DFT results

Calculations on Cu solute in hexagonal WC (P-6m2, No. 187) (Δμi ≤ 0 and vacancy E_f ≥ 0 as the only bounds on the rich limits, no limits from other compounds) with optB86b-vdW on r²SCAN geometries (remark: the same calculation in r2SCAN missed its lab check) yield an activation energy for W-vacancy-mediated diffusion at equilibrium under W-rich conditions, referenced to the most stable site of 9.23 eV, an equilibrium activation energy for diffusion by the C vacancy mechanism, relative to its most stable site (W-rich limit) of 5.62 eV, an equilibrium activation energy for diffusion by the W vacancy mechanism, relative to its most stable site (C-rich limit) of 8.74 eV and an activation energy for C-vacancy-mediated diffusion at equilibrium under C-rich conditions, referenced to the most stable site of 7.09 eV.
With PBEsol on r²SCAN geometries, we obtain for dissolved Ru in W2C (P-31m) (rich limits set by the pure elements or spontaneous vacancies, ignoring other compounds) (remark: the same calculation in r2SCAN missed its lab check) an activation energy for W-vacancy-mediated diffusion at equilibrium under W-rich conditions, referenced to the most stable site of 4.47 eV and an equilibrium activation energy for diffusion by the W vacancy mechanism, relative to its most stable site (C-rich limit) of 4.36 eV.
With optB86b-vdW on r²SCAN geometries, we obtain for dissolved Pt in WSi2 (I4/mmm) (rich limits set by the pure elements or spontaneous vacancies, ignoring other compounds) (remark: the same calculation in r2SCAN missed its lab check; may not be converged with the cell's size; this route is in doubt) an activation energy for W-vacancy-mediated diffusion at equilibrium under W-rich conditions, referenced to the most stable site of 9.36 eV, an equilibrium activation energy for diffusion by the Si vacancy mechanism, relative to its most stable site (W-rich limit) of 2.08 eV, an equilibrium activation energy for diffusion by the W vacancy mechanism, relative to its most stable site (Si-rich limit) of 7.89 eV and an activation energy for Si-vacancy-mediated diffusion at equilibrium under Si-rich conditions, referenced to the most stable site of 3.37 eV.